DFT results

r2SCAN predicts that Al on Sc's site next to Zr on Sc's site in cubic Sc2O3 [Ia-3] (charge 0, C1 symmetry) has an average Al–O bond length over 5 bonds to the defect Al of 1.955 Å and a total spin magnetic moment of 1 μB.